Computed values

BiB3O6 [C2] was studied in DD-RSH-CAM with spin-orbit coupling, where its calculated Eg^dir − Eg (DD-RSH-CAM) equals 0.44 eV. Within r²SCAN+rVV10, a CdGa2Al2SiSb6(112) slab [I-42d] (remark: may be polar) is found to have a surface formation energy of 0.78 J m⁻². a PtTl(11-20) slab [P63/mmc] (sites: 2) was studied in the study of adsorption in the RPA (on RPBE's orbitals and structures), where its RPA energy of H at the top site relative to its most stable non-top site equals 0.69 eV. Within DFT-r2SCAN, Ca12Y18ZnGe18 [R-3m] is found to have a mass per unit volume of 4.57 g/cc, an energy relative to the most stable decomposition products of 36 meV/atom, an atomisation energy per atom of 4.31 eV atom⁻¹ and a D(EF) of 0.10 per eV per atom. Within DFT-HSE06, pyrochlore Dy2Sn2O7 (remark: 4f levels left out) is found to have a calculated minimum direct band gap of 4.54 eV. Ba2ZnO2Cl2 [Cmce] was studied in DFT-r2SCAN, where its mass per unit volume equals 5.04 g/cc, its energy relative to the most stable decomposition products equals 17 meV/atom and its atomisation energy per atom equals 4.54 eV atom⁻¹. TiTa11WSi3B14 [Pmmn] was studied in DFT-PBEsol, where its E_f equals -0.81 eV atom⁻¹. Within r²SCAN+D4, CuScHf3Ge4Se12 [R3m] is found to have a shear modulus of 23 GPa and an E of 55 GPa. The (111) surface of La3Si [Cmcm] was studied in DFT-r2SCAN, where its electron work function equals 3.14 eV. chalcopyrite MgSnSb2 was studied in r²SCAN+rVV10, where its calculated band gap equals 0.80 eV. Within DFT-r2SCAN, a Ta4Ag(001) slab [C2/m] is found to have a surface formation energy of 0.85 J m⁻². A neutral O vacancy (V_{O}) in NaSr5Zn6O12 [Pmn21] was studied in DFT-r2SCAN, where its net magnetic moment of the vacancy supercell relative to the pristine supercell equals -1.09 Bohr magnetons. a MgMo3F20(021) slab [P-1] was studied in r²SCAN+U+rVV10 (remark: about 0.8 eV more on a face of like energy), where its ionisation energy I at the semilocal level equals 9.66 eV and its CBM depth below vacuum (semi-local functional) equals 7.09 eV. SnSi2S5 [P41212] was studied in r²SCAN+rVV10, where its K0 equals 32 GPa. Within DFT-HSE06, LiGdSiO4 [Pnma] is found to have a calculated minimum direct band gap of 6.73 eV. K3Ir2H9 [R-3c] was studied in DFT-HSE06, where its calculated minimum direct band gap equals 3.69 eV and its calculated energy gap including spin-orbit interaction equals 3.55 eV. Within r²SCAN+U, KBa23Co7O36(NO4) [C2] is found to have an E_f of -2.32 eV atom⁻¹. AlH3 [Fd-3m] was studied in DFT-r2SCAN (remark: no self-trapped carrier was found), where its self-trapping energy EST of a hole equals 0.00 eV. Within r²SCAN+rVV10, alpha-LiGaO2 is found to have a magnetic moment of 0.00 μ_B/atom. Ba2Nb2O5N [Pmma] was studied in DFT-r2SCAN, where its E_f equals -2.84 eV atom⁻¹. Mg2CdS3 [P-3m1] was studied in r²SCAN+U, scaled to measurement, where its Mn²⁺ emission energy (r2SCAN+U) equals 1.84 eV. Within DFT-r2SCAN, the (212) surface of Mg3Cu2 [P42/mnm] is found to have a surface formation energy of 1.11 J m⁻². Within DFT-r2SCAN, Fe2Al3 [I4/mmm] is found to have a largest atom-resolved magnetic moment of 1.23 Bohr magnetons, a saturation magnetization of 0.00 T, an absolute value of the spin polarization at EF of 0.00 % and a FM stabilisation energy against the most favourable competing order of -38 meV per magnetic atom. Within DFT-r2SCAN, a NbV3C2(001) slab [Imma] is found to have a surface formation energy of 3.03 J m⁻².